Simulation summary

- amorphous In-Zn oxide (In:Zn = 1:5), Zn atom (bonded to 4 O; 2.36 Å from the defect) at an O vacancy holding two H (charge +2; as one H on metal and a hydroxyl; the missing O was bonded to 2 In and 2 Zn; nearest metals Zn at 1.9 Å, Zn at 1.9 Å, In at 2.6 Å, In at 2.9 Å and Zn at 3.3 Å): r2SCAN (remark: not checked against measurements; a learned potential made the glass; without the cell's charged background, about 0.2 eV higher per unit of positive charge; with the core hole its sign may differ) Zn 1s binding energy shift in the initial-state approximation, relative to the Zn mean in the pristine film 0.03 eV, ΔEB(Zn 1s, initial state) with respect to the same site in the defect-free cell -0.15 eV
- a-In2O3, In atom (neighbours O at 2.15, 2.20, 2.26, 2.32 and 2.38 Å; H at 1.80 Å; nearest metal In at 3.33 Å; 1.8 Å from the defect) at an O vacancy holding one H (charge +1; as H on metal; the missing O was bonded to 4 In; nearest metals In at 2.0 Å, In at 2.4 Å, In at 2.5 Å, In at 2.6 Å and In at 3.4 Å): HSE06 ΔSCF on r²SCAN geometries (remark: not checked against measurements; a learned potential made the glass; without the cell's charged background, about 0.2 eV higher per unit of positive charge) EB(In 3d) − ⟨EB(In 3d, defect-free film)⟩ 0.07 eV
- interstitial Mn in amorphous HfO2, mean over cells' lowest sites: r²SCAN+rVV10 on r²SCAN geometries (remark: not checked against measurements; a learned potential made the glass) (+4/+3) transition level above the valence band 0.61 eV, (+3/+2) triple donor level above the valence band 1.54 eV
- Pd5/Ag(111), lowest form found, unreacted with the surface: RPBE (remark: the same calculation in r2SCAN+rVV10 missed its lab check; rests on an intact structure that is metastable against reacting with the surface; this method wrongly makes the bulk metal magnetic) ΔE per atom relative to bulk metal 0.62 eV